DFT results

According to ωB97X-D3(BJ), the reactant complex of the gas-phase ligand exchange Cu(dmap)2 + AlCl3 → Cu(dmap)Cl + Al(dmap)Cl2 (doublet; dmap: 1-dimethylamino-2-propoxide) has a d(Cu–O) for the bond broken by the reaction of 2.02 angstrom, a copper-oxygen bond order from Mayer analysis for the bond that the reaction breaks of 0.83, a d(Al–Cl) for the bond broken by the reaction of 2.17 angstrom, an aluminum-chlorine bond order from Mayer analysis for the bond that the reaction breaks of 0.93, a copper–chlorine distance for the bond that the reaction forms of 2.71 angstrom and a Cu–Cl Mayer BO (bond made in the reaction) of 0.23.